Relaxed structures from a DFT study of SiH3 adsorbed on Si-terminated PtSi(011) (axes b < a < c) precovered with 5.1 F per nm²

They can include metastable forms and reference structures, such as a clean host or a free molecule. Learned potentials proposed many of the starting structures, and made any amorphous part.

A slab (F8H3Pt48Si49), relaxed in rev-vdW-DF2 with the first 48 atoms held:
108
Lattice="13.2958 0 0 -5.9615 11.8844 0 0 0 25" pbc="T T F"
Si 6.135 1.099 6
Si 12.101 1.52 6
Si 1.321 4.07 6
Si 7.286 4.491 6
Si -3.494 7.041 6
Si 2.472 7.462 6
Si 4.988 10.012 6
Si -2.342 10.433 6
Pt 3.877 0.831 6.859
Pt 8.06 2.352 6.859
Pt -0.938 3.802 6.859
Pt 3.245 5.323 6.859
Pt 7.544 6.773 6.859
Pt -1.569 8.294 6.859
Pt 2.729 9.744 6.859
Pt 6.912 11.265 6.859
Pt 10.164 0.376 7.21
Pt 1.167 1.826 7.21
Pt 5.35 3.347 7.21
Pt 9.648 4.797 7.21
Pt 0.535 6.318 7.21
Pt 4.834 7.768 7.21
Pt -4.279 9.289 7.21
Pt 0.019 10.739 7.21
Si 7.906 0.108 8.069
Si 10.422 2.658 8.069
Si 3.091 3.079 8.069
Si 5.607 5.629 8.069
Si -1.723 6.051 8.069
Si 0.793 8.601 8.069
Si 6.758 9.022 8.069
Si -4.021 11.572 8.069
Si 4.608 0.151 9.099
Si 7.124 2.701 9.099
Si -0.206 3.122 9.099
Si 2.31 5.672 9.099
Si 8.275 6.093 9.099
Si -2.505 8.643 9.099
Si 3.461 9.065 9.099
Si 5.977 11.615 9.099
Pt 0.567 0.984 9.958
Pt 4.866 2.433 9.958
Pt 9.049 3.955 9.958
Pt 0.051 5.405 9.958
Pt 4.234 6.926 9.958
Pt 8.533 8.376 9.958
Pt -0.58 9.897 9.958
Pt 3.719 11.347 9.958
Pt 6.951 0.451 10.262
Pt 11.178 1.956 10.268
Pt 2.123 3.439 10.271
Pt 6.359 4.927 10.261
Pt -2.695 6.406 10.261
Pt 1.552 7.903 10.283
Pt 5.783 9.383 10.268
Pt -3.27 10.871 10.268
Si 2.849 1.297 11.076
Si 8.933 1.639 11.068
Si -1.964 4.265 11.075
Si 4.112 4.622 11.075
Si 6.514 7.242 11.07
Si -0.702 7.595 11.059
Si 7.782 10.558 11.073
Si 1.731 10.195 11.171
Si -0.467 1.205 12.29
Si 5.501 1.609 12.277
Si 8.026 4.176 12.282
Si 0.698 4.587 12.288
Si 3.182 7.169 12.302
Si 9.18 7.568 12.284
Si -1.61 10.135 12.275
Si 4.333 10.527 12.314
Pt 5.677 3.921 13.036
Pt 0.851 6.906 13.049
Pt 0.389 11.308 13.042
Pt 10.481 0.958 13.056
Pt 7.809 1.894 13.143
Pt 1.52 2.387 13.075
Pt 10.011 5.359 13.061
Pt -1.815 7.837 13.142
Pt 5.183 8.317 13.052
Pt -3.957 9.877 13.061
Pt 3.545 0.42 13.169
Pt -1.256 3.39 13.17
Pt 3 4.865 13.167
Pt 7.231 6.356 13.151
Pt 6.66 10.802 13.155
Pt 2.443 9.345 13.48
Si 1.28 0.143 14.103
Si 3.774 2.715 14.1
Si 9.768 3.114 14.09
Si -1.043 5.692 14.092
Si 4.984 6.047 14.083
Si 7.449 8.659 14.088
Si 0.101 9.098 14.092
Si 2.628 11.685 14.183
F -0.319 9.203 15.639
F 1.018 0.265 15.681
F 4.031 2.556 15.674
F 9.504 3.251 15.664
F -0.8 5.543 15.67
F 4.868 6.109 15.682
F 7.669 8.491 15.667
Si 2.901 8.729 15.838
F 2.832 11.834 15.771
H 2.635 7.275 16.015
H 4.325 9.035 16.158
H 2.013 9.496 16.749

A slab (F8H3Pt48Si49), relaxed in rev-vdW-DF2 with the first 48 atoms held:
108
Lattice="13.2958 0 0 -5.9615 11.8844 0 0 0 25" pbc="T T F"
Si 6.135 1.099 6
Si 12.101 1.52 6
Si 1.321 4.07 6
Si 7.286 4.491 6
Si -3.494 7.041 6
Si 2.472 7.462 6
Si 4.988 10.012 6
Si -2.342 10.433 6
Pt 3.877 0.831 6.859
Pt 8.06 2.352 6.859
Pt -0.938 3.802 6.859
Pt 3.245 5.323 6.859
Pt 7.544 6.773 6.859
Pt -1.569 8.294 6.859
Pt 2.729 9.744 6.859
Pt 6.912 11.265 6.859
Pt 10.164 0.376 7.21
Pt 1.167 1.826 7.21
Pt 5.35 3.347 7.21
Pt 9.648 4.797 7.21
Pt 0.535 6.318 7.21
Pt 4.834 7.768 7.21
Pt -4.279 9.289 7.21
Pt 0.019 10.739 7.21
Si 7.906 0.108 8.069
Si 10.422 2.658 8.069
Si 3.091 3.079 8.069
Si 5.607 5.629 8.069
Si -1.723 6.051 8.069
Si 0.793 8.601 8.069
Si 6.758 9.022 8.069
Si -4.021 11.572 8.069
Si 4.608 0.151 9.099
Si 7.124 2.701 9.099
Si -0.206 3.122 9.099
Si 2.31 5.672 9.099
Si 8.275 6.093 9.099
Si -2.505 8.643 9.099
Si 3.461 9.065 9.099
Si 5.977 11.615 9.099
Pt 0.567 0.984 9.958
Pt 4.866 2.433 9.958
Pt 9.049 3.955 9.958
Pt 0.051 5.405 9.958
Pt 4.234 6.926 9.958
Pt 8.533 8.376 9.958
Pt -0.58 9.897 9.958
Pt 3.719 11.347 9.958
Pt 6.937 0.462 10.258
Pt 2.126 3.446 10.279
Pt 6.36 4.928 10.265
Pt -2.681 6.406 10.279
Pt 1.554 7.894 10.267
Pt 5.79 9.381 10.26
Pt -3.29 10.876 10.272
Pt 11.173 1.935 10.361
Si 8.91 1.662 11.047
Si 2.854 1.299 11.062
Si -1.959 4.263 11.081
Si 4.12 4.622 11.081
Si 6.532 7.24 11.064
Si -0.681 7.583 11.078
Si 1.719 10.205 11.067
Si 7.752 10.567 11.171
Si -0.392 1.23 12.275
Si 5.544 1.654 12.259
Si 8.039 4.181 12.27
Si 0.745 4.601 12.298
Si 3.243 7.164 12.298
Si 9.231 7.549 12.262
Si -1.571 10.091 12.261
Si 4.421 10.545 12.3
Pt 5.262 8.35 13.042
Pt -3.886 9.852 13.045
Pt 0.392 11.303 13.025
Pt 3.644 0.405 13.116
Pt 7.828 1.895 13.138
Pt 1.59 2.392 13.085
Pt 5.7 3.952 13.067
Pt 10.038 5.352 13.074
Pt 0.9 6.907 13.08
Pt -1.209 3.41 13.171
Pt 3.042 4.883 13.189
Pt 7.265 6.356 13.156
Pt -1.768 7.82 13.179
Pt 2.448 9.34 13.158
Pt 10.575 0.981 13.254
Pt 6.794 10.851 13.429
Si 3.834 2.721 14.101
Si 9.744 3.153 14.091
Si -0.999 5.69 14.116
Si 5.001 6.106 14.104
Si 7.556 8.597 14.088
Si 0.183 9.073 14.099
Si 2.57 11.635 14.096
Si 1.504 0.152 14.155
H 6.367 10.905 15.193
Si 11.594 0.485 15.341
F 4.08 2.513 15.672
F 9.556 3.263 15.686
F -0.766 5.501 15.692
F 4.764 6.274 15.682
F 7.745 8.44 15.676
F -0.073 9.225 15.675
F 2.594 11.432 15.693
F 1.505 0.228 15.762
H -0.66 1.429 15.806
H 10.7 0.085 16.455

A slab (F8H3Pt48Si49), relaxed in rev-vdW-DF2 with the first 48 atoms held:
108
Lattice="13.2958 0 0 -5.9615 11.8844 0 0 0 25" pbc="T T F"
Si 6.135 1.099 6
Si 12.101 1.52 6
Si 1.321 4.07 6
Si 7.286 4.491 6
Si -3.494 7.041 6
Si 2.472 7.462 6
Si 4.988 10.012 6
Si -2.342 10.433 6
Pt 3.877 0.831 6.859
Pt 8.06 2.352 6.859
Pt -0.938 3.802 6.859
Pt 3.245 5.323 6.859
Pt 7.544 6.773 6.859
Pt -1.569 8.294 6.859
Pt 2.729 9.744 6.859
Pt 6.912 11.265 6.859
Pt 10.164 0.376 7.21
Pt 1.167 1.826 7.21
Pt 5.35 3.347 7.21
Pt 9.648 4.797 7.21
Pt 0.535 6.318 7.21
Pt 4.834 7.768 7.21
Pt -4.279 9.289 7.21
Pt 0.019 10.739 7.21
Si 7.906 0.108 8.069
Si 10.422 2.658 8.069
Si 3.091 3.079 8.069
Si 5.607 5.629 8.069
Si -1.723 6.051 8.069
Si 0.793 8.601 8.069
Si 6.758 9.022 8.069
Si -4.021 11.572 8.069
Si 4.608 0.151 9.099
Si 7.124 2.701 9.099
Si -0.206 3.122 9.099
Si 2.31 5.672 9.099
Si 8.275 6.093 9.099
Si -2.505 8.643 9.099
Si 3.461 9.065 9.099
Si 5.977 11.615 9.099
Pt 0.567 0.984 9.958
Pt 4.866 2.433 9.958
Pt 9.049 3.955 9.958
Pt 0.051 5.405 9.958
Pt 4.234 6.926 9.958
Pt 8.533 8.376 9.958
Pt -0.58 9.897 9.958
Pt 3.719 11.347 9.958
Pt 6.932 0.457 10.241
Pt 6.375 4.918 10.25
Pt -2.688 6.412 10.219
Pt 11.172 1.977 10.326
Pt 2.122 3.44 10.265
Pt 1.546 7.902 10.268
Pt 5.791 9.366 10.264
Pt -3.262 10.864 10.268
Si 2.848 1.294 11.076
Si 8.897 1.703 11.087
Si 4.131 4.612 11.065
Si 6.529 7.217 11.064
Si -0.698 7.569 11.085
Si 1.701 10.207 11.081
Si 7.787 10.556 11.064
Si -2.025 4.287 11.166
Si -0.454 1.186 12.244
Si 5.506 1.597 12.279
Si 0.655 4.575 12.305
Si 3.192 7.13 12.283
Si 9.193 7.559 12.287
Si -1.612 10.105 12.281
Si 4.376 10.476 12.275
Si 8.139 4.116 12.486
Pt 10.463 0.897 13.009
Pt 5.678 3.923 13.035
Pt 10.053 5.438 13
Pt 5.201 8.29 13.05
Pt 0.37 11.256 13.048
Pt 7.739 1.853 13.108
Pt 1.525 2.361 13.056
Pt 2.987 4.843 13.136
Pt 7.232 6.326 13.146
Pt 0.858 6.877 13.065
Pt -3.95 9.858 13.067
Pt 6.681 10.779 13.145
Pt 3.558 0.401 13.159
Pt -1.246 3.355 13.227
Pt -1.785 7.854 13.176
Pt 2.419 9.313 13.166
Si 1.296 0.131 14.092
Si 3.787 2.707 14.075
Si 4.958 6.055 14.068
Si 7.45 8.617 14.085
Si 0.157 9.037 14.104
Si 2.606 11.649 14.06
Si -1.077 5.648 14.171
Si 10.858 2.237 14.955
F 2.812 11.504 15.649
F 1.061 0.24 15.673
F 4.003 2.559 15.659
F 9.616 2.901 15.714
F 4.716 6.166 15.651
F 7.67 8.464 15.667
F -0.077 9.184 15.687
F 11.654 1.494 16.122
Si -0.516 5.401 16.446
H 0.77 4.647 16.499
H -1.606 4.611 17.092
H -0.378 6.74 17.084

A slab (F8Pt48Si48), relaxed in rev-vdW-DF2 with the first 48 atoms held:
104
Lattice="13.2958 0 0 -5.9615 11.8844 0 0 0 25" pbc="T T F"
Si 6.135 1.099 6
Si 12.101 1.52 6
Si 1.321 4.07 6
Si 7.286 4.491 6
Si -3.494 7.041 6
Si 2.472 7.462 6
Si 4.988 10.012 6
Si -2.342 10.433 6
Pt 3.877 0.831 6.859
Pt 8.06 2.352 6.859
Pt -0.938 3.802 6.859
Pt 3.245 5.323 6.859
Pt 7.544 6.773 6.859
Pt -1.569 8.294 6.859
Pt 2.729 9.744 6.859
Pt 6.912 11.265 6.859
Pt 10.164 0.376 7.21
Pt 1.167 1.826 7.21
Pt 5.35 3.347 7.21
Pt 9.648 4.797 7.21
Pt 0.535 6.318 7.21
Pt 4.834 7.768 7.21
Pt -4.279 9.289 7.21
Pt 0.019 10.739 7.21
Si 7.906 0.108 8.069
Si 10.422 2.658 8.069
Si 3.091 3.079 8.069
Si 5.607 5.629 8.069
Si -1.723 6.051 8.069
Si 0.793 8.601 8.069
Si 6.758 9.022 8.069
Si -4.021 11.572 8.069
Si 4.608 0.151 9.099
Si 7.124 2.701 9.099
Si -0.206 3.122 9.099
Si 2.31 5.672 9.099
Si 8.275 6.093 9.099
Si -2.505 8.643 9.099
Si 3.461 9.065 9.099
Si 5.977 11.615 9.099
Pt 0.567 0.984 9.958
Pt 4.866 2.433 9.958
Pt 9.049 3.955 9.958
Pt 0.051 5.405 9.958
Pt 4.234 6.926 9.958
Pt 8.533 8.376 9.958
Pt -0.58 9.897 9.958
Pt 3.719 11.347 9.958
Pt 6.939 0.468 10.268
Pt 11.177 1.955 10.27
Pt 2.124 3.439 10.27
Pt 6.362 4.927 10.269
Pt -2.691 6.41 10.269
Pt 1.548 7.898 10.273
Pt 5.79 9.382 10.27
Pt -3.266 10.869 10.27
Si 2.852 1.296 11.078
Si 8.935 1.644 11.078
Si -1.963 4.267 11.078
Si 4.121 4.615 11.078
Si 6.519 7.238 11.078
Si -0.694 7.586 11.078
Si 1.703 10.21 11.079
Si 7.788 10.557 11.078
Si -0.454 1.205 12.29
Si 5.522 1.619 12.289
Si 8.028 4.176 12.29
Si 0.708 4.591 12.289
Si 3.214 7.147 12.29
Si 9.191 7.562 12.289
Si -1.601 10.118 12.29
Si 4.376 10.532 12.289
Pt 10.496 0.956 13.07
Pt 1.538 2.383 13.072
Pt 5.682 3.928 13.071
Pt 10.02 5.354 13.072
Pt 0.868 6.899 13.072
Pt 5.205 8.325 13.072
Pt -3.946 9.87 13.071
Pt 0.392 11.295 13.07
Pt 3.569 0.415 13.167
Pt 7.827 1.89 13.166
Pt -1.245 3.388 13.167
Pt 3.014 4.862 13.167
Pt 7.237 6.358 13.166
Pt -1.801 7.832 13.167
Pt 2.423 9.329 13.167
Pt 6.681 10.804 13.166
Si 1.302 0.144 14.104
Si 3.787 2.712 14.104
Si 9.784 3.113 14.104
Si -1.028 5.684 14.105
Si 4.969 6.085 14.104
Si 7.455 8.655 14.103
Si 0.156 9.055 14.104
Si 2.639 11.626 14.105
F 1.048 0.276 15.681
F 4.022 2.544 15.681
F 9.527 3.245 15.681
F -0.796 5.516 15.682
F 4.717 6.216 15.681
F 7.688 8.487 15.68
F -0.102 9.191 15.68
F 2.872 11.461 15.682
